Ca2Sc3InO8 (space group Cm)
functional: HSE06 hybrid DFT
calculated bandgap: 4.77 eV

Hf6Zr2N (space group Fm-3m)
functional: HSE06 hybrid DFT
density of states within about 0.4 eV of the Fermi energy: 0.783 states/eV per atom

NbRhAs2 (space group Pnma), (001) surface, slab thickness = 12.7 Å
functional: mBEEF
remark: doubtful: it includes the strain energy of another functional's geometry
E_surf: 1.83 J m-2

HfPtPd2 (space group I4/mmm), (100) surface, slab thickness = 9.9 Å
functional: rev-vdW-DF2
WF: 4.57 eV

La5Se4S (space group I4/mmm), (110) surface, slab thickness = 12.0 Å
functional: mBEEF
remark: doubtful: it includes the strain energy of another functional's geometry
E_surf: 0.46 J m-2

Hf4Ni3P8 (space group P-4m2), P-site Te (Te_P) (site 3 of 4), doped with 12.5% tellurium
functional: r²SCAN-L
density of states within about 0.4 eV of the Fermi energy: 0.420 states/eV per atom

Na2SnF6 (space group P-31m), neutral Sn-on-Na antisite, 27-atom cell, from the pure elements
functional: DFT-LDA
remark: doubtful: it includes the strain energy of another functional's geometry
formation energy E_f: 4.34 eV

Nb2Te (space group P4/nmm), freestanding sheet, layer count 1
functional: HSE06+D3(BJ)
WF: 3.84 eV

CoPt3 (space group Pm-3m)
functional: PBEsol+DMFT
highest long-lived on-site d-electron moment in the paramagnetic (PM) phase: 1.762 μ_B
max. d-shell μ_inst: 1.987 μ_B

YScN2 (space group R-3m), (10-10) surface, slab thickness = 5.7 Å
functional: r2SCAN meta-GGA
WF: 3.38 eV

FeCo3Ga4 (space group P4/mmm)
functional: r²SCAN-L
remark: doubtful: it includes the strain energy of another functional's geometry
formation energy per atom: -0.19 eV/atom

Sc2Ge (space group P4/nmm), (101) surface, slab thickness = 10.6 Å
functional: DFT-LDA
remark: doubtful: it includes the strain energy of another functional's geometry
E_surf: 1.66 J m-2

Nb2Tl5S4Cl9 (space group Immm)
functional: r2SCAN meta-GGA
unit-cell edge length a: 7.048 Å
unit-cell parameter b: 9.607 Å
c-axis lattice parameter: 15.78 Å

CsPO3 (space group Pnma)
functional: r2SCAN meta-GGA
unit-cell edge length a: 4.587 Å
unit-cell parameter b: 6.524 Å
c-axis lattice parameter: 13.28 Å

Ti5CuAl4 (space group P4/mmm)
functional: PET-OMat-S (machine-learned potential)
remark: without LO-TO splitting
highest optical phonon frequency at Γ: 298 cm-1

spinel Ni2GeO4, O-site Cl (Cl_O), 1 of 32 replaced
functional: DFT-LDA
remark: doubtful: it includes the strain energy of another functional's geometry
energy of substitution: 3.42 eV

orthorhombic YCrO3, (001) surface, slab thickness = 5.2 Å
functional: GGA-PBEsol
remark: not the ground state
net spin moment: 0.60 μB/atom

scheelite-type BaMoO4 (space group I41/a), (001) surface, 12.6 Å film
functional: HSE06 hybrid DFT
mean nearest-neighbor separation: 1.921 Å
film thickness (nucleus to nucleus): 11.38 Å
minimum interatomic distance: 1.739 Å

LaYFe2CGe2 (space group Cm), (010) surface, slab thickness = 4.0 Å
functional: PBEsol+DMFT
calculated bandgap: 0.00 eV

Sn3Te4 (space group R-3m), Sn-site Bi (Bi_Sn) (site 2 of 2), 1 of 12 replaced
functional: DFT-LDA
density of states within about 0.4 eV of the Fermi energy: 0.496 states/eV per atom

Pb4SnSTe4 (space group Cm), (010) surface, slab thickness = 6.9 Å
functional: GGA-PBEsol
mean nearest-neighbor separation: 2.861 Å
film thickness (nucleus to nucleus): 4.470 Å
minimum interatomic distance: 2.546 Å

Fe5Ni4Ir2Ga (space group P1)
functional: GGA-PBEsol
density of states within about 0.4 eV of the Fermi energy: 0.995 states/eV per atom
spin polarisation of the electronic states near the Fermi level: -9.30 %
maximum spin magnetic moment on a single atom: 2.591 μ_B
E_mix (ref. Fe5Ni6Ga and Fe5Ir6Ga, both C2/m): 0.991 meV atom⁻¹

Sr2ZrSnO6 (space group C2/m), neutral antisite Zr on the Sr sublattice (Zr_Sr), 30-atom host supercell, chemical potentials taken from the elemental phases
functional: TM
remark: doubtful: it includes the strain energy of another functional's geometry
formation energy E_f: 2.41 eV

La5Ru2Ga (space group Fmmm), Pb substituting for Ga, 1 in 4
functional: PET-OMat-S (machine-learned potential)
energy of substitution: -0.32 eV

Hf3Ge2 (space group P4/mbm), Ge-site Au (Au_Ge), 1 of 12 replaced
functional: r2SCAN meta-GGA
energy of substitution: 1.14 eV

Hf6C5O (space group C2/m), (010) surface, 4.9 Å film
functional: GGA-PBEsol
WF: 3.99 eV

RhNiCu2 (space group R-3m), neutral missing Rh atom (v_Rh), simulation box of 36 atoms
functional: GGA-PBEsol
remark: doubtful
cell spin magnetic moment: 3.746 μ_B

RuPdSi4 (space group R-3m)
functional: HSE06 hybrid DFT
density of states within about 0.4 eV of the Fermi energy: 0.316 states/eV per atom

A15 Nb3Te, Nb-site As (As_Nb), doped with 2.08% arsenic
functional: r2SCAN meta-GGA
density of states within about 0.4 eV of the Fermi energy: 0.523 states/eV per atom

Co2V2O7 (space group C2/m)
functional: GGA-PBEsol
lowest zone-center optical phonon frequency (negative if imaginary): 72.18 cm-1

K2NiF4-type Ca2SiO4 (space group I4/mmm), Ca-site Pd (Pd_Ca), 1 of 10 replaced
functional: r2SCAN meta-GGA
energy of substitution: 7.50 eV

Sr3CaZn2 (space group P4/mmm), (110) surface, 10.9 Å film
functional: optB88-vdW
density of states within about 0.2 eV of the Fermi energy: 0.852 states/eV per atom